Ba7Ti2Nb4O21 (R-3m, No. 166) was studied in DFT (r2SCAN), where its ε_∞ equals 4.74, its ionic dielectric constant equals 45.0, its refraction index equals 2.18, its optical anisotropy Δn equals 0.138, its sub-bandgap reflectance equals 0.137 and its high-frequency polarizability α_∞ equals 63.2 Å³ per formula unit.
TlCuSe2 (I-42d, No. 122) was studied in DFT (r2SCAN), where its N(E_F) including spin-orbit coupling equals 0.016 per eV per atom.
BaSr3Bi2O (I4mm, No. 107) was studied in HSE06 + SOC, where its intrinsic a-axis thermopower at 600 K equals 59 μV K⁻¹, its intrinsic a-axis thermopower at 900 K equals 30 μV K⁻¹, its Seebeck coefficient S_c of the undoped material at 600 K equals -609 μV K⁻¹ and its Seebeck coefficient S_c of the undoped material at 900 K equals -369 μV K⁻¹.
LiAg3O2 (Ibam, No. 72) was studied in HSE06 + SOC, where its undoped electrical conductivity over relaxation time at 900 K equals 6.6e-05 ×10¹⁸ per Ω m s.
MgFeTi4O10 (Amm2, No. 38) (at T = 300 K) was studied in r²SCAN+U, where its phonon frequency below which 50% of the heat is carried for a grain size of 100 nm equals 96 cm⁻¹ and its phonon frequency below which 90% of the heat is carried for a grain size of 100 nm equals 326 cm⁻¹.
Ag2SnTeS2 (Imm2, No. 44) was studied in r²SCAN+rVV10 and r²SCAN, where its elastic constant C11 equals 79.9 GPa, its elastic constant C12 equals 37.5 GPa, its elastic constant C13 equals 48.7 GPa, its elastic constant C22 equals 71.3 GPa, its elastic constant C23 equals 43.6 GPa and its elastic constant C33 equals 59.5 GPa.
Within r²SCAN + SOC, electrons in Zr2NiRuSb2 (I-42d) (remark: The undoped crystal's own electrons and holes change the coefficient by 10 μV/K or more up to 10¹⁸ per cm³ at 600 K and up to 10¹⁹ at 900 K, and the second set's often at heavier doping and lower temperature too. Those values hang on the gap, and on giving electrons and holes the same relaxation time. HSE06 gives these bands a gap of 0.83 eV) is found to have a Seebeck coefficient α for a doping density of 1e+18/cm³ at 900 K of -157 μV K⁻¹, a Seebeck coefficient α for a doping density of 1e+19/cm³ at 900 K of -374 μV K⁻¹, a Seebeck coefficient α for a doping density of 1e+20/cm³ at 900 K of -274 μV K⁻¹ and a Seebeck coefficient α for a doping density of 1e+21/cm³ at 900 K of -106 μV K⁻¹.
Ba2InGaSe5 (Cmc2_1, No. 36) was studied in r²SCAN+rVV10, where its high-frequency edge of the phonon DOS equals 282 cm⁻¹, its highest zone-centre LO frequency equals 282 cm⁻¹, its average phonon wavenumber equals 122 cm⁻¹, its Debye temperature from the mean phonon frequency equals 234 K, its maximum phonon gap equals 15 cm⁻¹ and its zero-point energy equals 22.7 meV/atom.
Al5As3Se3 (Pmm2, No. 25) (at T = 300 K) was studied in DFT (r2SCAN), where its cubic-to-harmonic force ratio in percent at classical thermal displacements equals 16, its 100 × τ_4ph⁻¹/τ_total⁻¹ for heat-carrying modes equals 13 and its percentage of lattice thermal conductivity from wave-like tunnelling equals 1.
beta-NaCaAlF6 was studied in DFT (r2SCAN), where its Fröhlich coupling constant α for electrons equals 4.63, its electron polaron binding energy E_p equals 248 meV, its electron-polaron mass m_pol equals 1.9 m_0, its α_h equals 41.4 and its average longitudinal optical (LO) phonon energy equals 50 meV.
CaMg30VO32 (P4/mmm, No. 123) was studied in r²SCAN+U, where its rms thermal displacement of Ca atoms parallel to c at 298 K equals 0.056 angstrom, its √⟨u_⊥c²⟩ of Ca at 298 K equals 0.056 angstrom, its rms thermal displacement of Mg atoms parallel to c at 298 K equals 0.064 angstrom, its √⟨u_⊥c²⟩ of Mg at 298 K equals 0.064 angstrom, its rms thermal displacement of V atoms parallel to c at 298 K equals 0.054 angstrom and its √⟨u_⊥c²⟩ of V at 298 K equals 0.053 angstrom.
Within r²SCAN + SOC, W3Se2S4 (P3m1, No. 156) (remark: The undoped crystal's own electrons and holes change the coefficient by 10 μV/K or more up to 10¹⁹ per cm³ at 900 K, and the second set's often at heavier doping and lower temperature too. Those values hang on the gap, and on giving electrons and holes the same relaxation time. r2SCAN usually makes a gap too narrow. HSE06 gives these bands a gap of 1.06 eV) is found to have an intrinsic thermopower at 600 K with a scattering rate proportional to the density of states of 201 μV K⁻¹ and an intrinsic thermopower at 900 K with a scattering rate proportional to the density of states of 150 μV K⁻¹.